Computed values

| Crystal | Space group | System | Theory | Remark | Magnetization M [μB/atom] |
|---|---|---|---|---|---|
| Fe₃O₆Rb₅ | I4̄2d | - | PBE+U | - | 0.21 |
| FeHfSb | Pmc2₁ | - | PBE | - | 0.00 |
| Hf₂O₈TiV | P2 | uniaxial strain ε = -2.4% along [010] | PBEsol | - | 0.08 |
| NiO | - | sheet, on the lattice of CuO | PBE | - | 0.57 |
| Cs₂MnS₂ | Ibam | - | revPBE | - | 1.00 |
| Fe4Co3Pt | Cmmm | -2% uniaxial strain along [010] | PBE | - | 2.13 |
| GaNi₂Ru | Fm3̄m | - | LAK | - | 0.68 |
| Cr₅Na₄O₁₂ | P3̄ | - | PBE+U | - | 0.48 |
| Co₂Fe₃Ni₇ | Amm2 | - | LDA | - | 1.28 |
| BrMn₂P | Cm | uniaxial strain ε = -2% along [100] | PBEsol | - | 0.00 |
| BiS₄V | P6̄m2 | uniaxial strain ε = +1.2% along [11̄00] | PBE+D3(BJ) | - | 0.12 |
| CuGeIn₂O₆ | P6̄m2 | (0001) biaxial strain, ε_∥ = +2.4%, ε_⊥ = 0 | PBEsol | - | 0.11 |
| Fe2Pt3Pd3 | P-4m2 | - | PBE | - | 1.08 |
| FeMnO₆Sr₂ | P4/mmm | - | PW91 | - | 0.70 |
| VMnFe4 | P-6m2 | - | r2SCAN | doubtful | 1.79 |
| Cl₂V | C2/m | -1% (001) biaxial strain | LDA | - | 0.00 |